DFT results

TPSS predicts that MoSeTe (P-6m2) has a hole effective mass (harmonic mean over directions) of 0.738 m_0.

PW91 gives YBa₂Cu₃O₇ (Pmmm) (+1.5% [010]/[100] shear strain) a calculated bandgap of 0.00 eV.

MEAM (force field) predicts that nickel monoaluminide (R3̄m) (under uniaxial strain of +0.8% in the [11̄00] direction) has a strain energy of 0.228 meV atom⁻¹ and a longitudinal stress in uniaxial tension (+) or compression (−) of 0.688 GPa.

rVV10 gives germanium(IV) sulfide (Ibam) (-1.2% biaxial strain parallel to (001)) a hole effective mass (harmonic mean over directions) of 1.531 m_0, a strain energy of 0.814 meV atom⁻¹ and a mean in-plane stress σ∥ (positive = tensile) of -0.428 GPa.

r2SCAN meta-GGA gives Y₂Sc₄InN₇ (I4mm) (+1.5% [100]/[001] shear strain) a calculated bandgap of 0.52 eV.

DFT (PBEsol) predicts that Ba₄ScSbTa₂O₁₂ (P4/mmm) (uniaxially strained by +2% along [110], zero transverse strain) has an average nearest-neighbor distance ⟨dNN⟩ of 2.187 Å, a shortest Sc–X distance (X in the first shell) of 2.008 Å and a largest Sc–ligand distance in the first coordination shell of 2.229 Å.

r2SCAN meta-GGA gives HfZr₂TiO₈ (P4̄m2) (P = 16 GPa) a calculated min. direct gap of 2.818 eV.

PET-MAD-S 1.6 (machine-learned potential) predicts that Pt₃Cu₂Hg₃ (P4mm) (-0.5% biaxial strain parallel to (001)) has a strain energy of 0.281 meV atom⁻¹ and a mean in-plane stress σ∥ (positive = tensile) of -0.539 GPa.